Calculated properties

Calculations on cubic Ta2MoPd (space group Fm-3m) with DFT (LDA) yield a N(E) within ~0.2 eV of EF of 1.033 states/eV per atom, an average Fermi velocity of 3.740 10⁵ m/s, an arithmetic mean of the Voigt and Reuss shear moduli of 67.21 GPa, a Young's modulus (Voigt–Reuss–Hill average) of 185.0 GPa, a c11 of 296.5 GPa and a c12 of 224.6 GPa.